Computed values

Q: What does DFT-r2SCAN give for tetragonal ScNi2Si3 in I4/mmm?
A: The 1D u_rms(Sc) at 298 K is 0.075 Å, the 1D u_rms(Ni) at 298 K is 0.066 Å and the 1D u_rms(Si) at 298 K is 0.073 Å.

Task: estimate the DFT-r2SCAN result for orthorhombic CuS2 (copper disulphide) in Pnnm.
Answer: ⟨v_F²⟩^(1/2) 0.61 ×10⁶ m/s, logarithmic average phonon frequency ω_log 18 meV, α²F(ω)/ω-weighted RMS phonon energy 22 meV, λ⟨(ħω)²⟩ 210 meV², phonon energy ħω where cumulative λ(ω) reaches λ/2 17 meV and phonon cutoff energy 65 meV

Task: estimate the DFT-r2SCAN result for β-pyrochlore CsW2O6.
Answer: minimum W–O interatomic distance 1.93 Å and minimum Cs–O interatomic distance 3.26 Å

Q: What does DFT-r2SCAN give for hexagonal La3WO6(BO3) in P63 (remark: without LO-TO splitting)?
A: The top zone-centre optical mode is 1285 1/cm.

Task: estimate the r²SCAN+SOC result for electron carriers in maricite-type AgMgVO4.
Answer: Seebeck coefficient at 600 K and a carrier concentration of 1e+18 cm⁻³ -794 μV K⁻¹, Seebeck coefficient at 600 K and a carrier concentration of 1e+19 cm⁻³ -596 μV K⁻¹, Seebeck coefficient at 600 K and a carrier concentration of 1e+20 cm⁻³ -400 μV K⁻¹ and Seebeck coefficient at 600 K and a carrier concentration of 1e+21 cm⁻³ -216 μV K⁻¹

Task: estimate the r²SCAN+SOC result for CaAg2PdF6 in C2/m (remark: The undoped crystal's own electrons and holes change the coefficient by 10 μV/K or more up to 10¹⁸ per cm³ at 900 K, and the second set's often at heavier doping and lower temperature too. Those values hang on the gap, and on giving electrons and holes the same relaxation time. r2SCAN usually makes a gap too narrow. HSE06 gives these bands a gap of 3.35 eV; The holes are so heavy that they may hop rather than move in bands, which the calculation assumes).
Answer: intrinsic carrier concentration n_i at T = 900 K 1.3e+17 cm^-3

Q: What does r²SCAN+SOC give for hexagonal CaCdGe in P-62m (remark: The undoped crystal's own electrons and holes change the coefficient by 10 μV/K or more up to 10²⁰ per cm³ at 300 K, up to 10²⁰ at 600 K and up to 10²⁰ at 900 K, and the second set's often at heavier doping and lower temperature too. Those values, of which some even have their sign reversed, hang on the overlap, and on giving electrons and holes the same relaxation time. r2SCAN can close a real gap. HSE06 gives these bands no gap)?
A: The undoped a-axis Seebeck coefficient at room temperature is -32 μV K⁻¹, the undoped a-axis Seebeck coefficient at 600 K is -94 μV K⁻¹, the undoped a-axis Seebeck coefficient at 900 K is -108 μV K⁻¹, the Seebeck tensor component S_cc at room temperature without doping is -11 μV K⁻¹, the Seebeck tensor component S_cc at 600 K without doping is -33 μV K⁻¹ and the Seebeck tensor component S_cc at 900 K without doping is -45 μV K⁻¹.

Task: estimate the r²SCAN+SOC result for orthorhombic In4SeS5 in Pmmn (remark: The undoped crystal's own electrons and holes change the coefficient by 10 μV/K or more up to 10¹⁹ per cm³ at 900 K, and the second set's often at heavier doping and lower temperature too. Those values hang on the gap, and on giving electrons and holes the same relaxation time. r2SCAN usually makes a gap too narrow. HSE06 gives these bands a gap of 1.27 eV).
Answer: intrinsic conductivity per unit relaxation time (σ/τ) at T = 600 K 0.0022 ×10¹⁸ per Ω m s and intrinsic conductivity per unit relaxation time (σ/τ) at T = 900 K 0.058 ×10¹⁸ per Ω m s

Task: estimate the HSE06+SOC result for electron carriers in CuAu-type copper indium disulfide.
Answer: Seebeck coefficient at 600 K and a carrier concentration of 1e+18 cm⁻³ -344 μV K⁻¹, Seebeck coefficient at 600 K and a carrier concentration of 1e+19 cm⁻³ -164 μV K⁻¹ and Seebeck coefficient at 600 K and a carrier concentration of 1e+20 cm⁻³ -53 μV K⁻¹

Q: What does HSE06+SOC give for holes in BaSrS2 in R-3m?
A: The (S²σ/τ)_max at room temperature subject to abs(S) ≥ 100 μV/K is 12 ×10¹⁰ W/(m K² s).

Q: What does r²SCAN+SOC give for electrons in HfO2 in Pca21?
A: The Seebeck coefficient at 900 K and a carrier concentration of 1e+18 cm⁻³ is -827 μV K⁻¹, the Seebeck coefficient at 900 K and a carrier concentration of 1e+19 cm⁻³ is -629 μV K⁻¹, the Seebeck coefficient at 900 K and a carrier concentration of 1e+20 cm⁻³ is -431 μV K⁻¹ and the Seebeck coefficient at 900 K and a carrier concentration of 1e+21 cm⁻³ is -238 μV K⁻¹.

Task: estimate the DFT-r2SCAN result for rhombohedral Ca2LaBiO6 in R-3.
Answer: highest polar longitudinal optical phonon frequency 620 1/cm